Calculated properties

| compound | space group | case | functional | result |
|---|---|---|---|---|
| V3W3B4 | Amm2, no. 38 | - | r2SCAN | elastic constant (C44) 243 GPa; elastic constant (C55) 246 GPa; elastic constant (C66) 251 GPa |
| Tm4PbPo4 | C2/m, no. 12 | - | r2SCAN+rVV10 | volume 33 Å³/atom |
| Li2Zr(PO4)2 | P-3, no. 147 | - | r2SCAN+SOC | valence spin splitting 0.00 meV; valence spin splitting coefficient α 0.00 eV Å; conduction spin splitting 0.00 meV; conduction spin splitting coefficient α 0.00 eV Å |
| CsIrPoO6 | Imma | 193Ir Mössbauer spectrum | r2SCAN | isomer shift against Ir metal (Ir) 0.48 mm/s |